Computed values

Q: What does r2SCAN+rVV10//rev-vdW-DF2 give for an adlayer of cod on Al/Cu-terminated θ-CuAl2(101) (1.88 nm² cell, cod: 1,5-cyclooctadiene) (remark: not checked against measurements; lies above a mixture of thinner and denser layers in rev-vdW-DF2)?
A: The average adsorption energy per adsorbate at a coverage of 1.1 nm⁻² (negative if bound) is -0.78 eV and the average adsorption energy per adsorbate at a coverage of 2.7 nm⁻² (negative if bound) is -0.82 eV.